Computed values

Pca2_1 HfO₂:Sc with 6.25% Sc on the cation sublattice and 1.56% compensating plus 3.12% uncompensated V_O on the O sublattice, zero external stress, random alloy modelled by one Hf₃₀Sc₂O₆₁ SQS | r2SCAN+rVV10 (remark: not checked against measurements) | Hill bulk modulus 216 GPa | Hill shear modulus 109 GPa